When Fe4Mo2O9 (P-1) is calculated with r2SCAN+U, the m_net per magnetic atom (spins free to rotate) is 0.00 μB. When Ti2TaO6 (C2/m) is calculated with r2SCAN+U, the m_net per magnetic atom (spins free to rotate) is 0.00 μB. We ran r2SCAN+U on Bi3FeO6 (Cmc21) and found that its m_net per magnetic atom (spins free to rotate) is 0.00 μB. We ran r2SCAN+U on Li2CuFeRh4O9 (Cm) and found that its m_net per magnetic atom (spins free to rotate) is 0.00 μB. We ran r2SCAN+U on hausmannite (Mn3O4) and found that its m_net per magnetic atom (spins free to rotate) is 0.00 μB.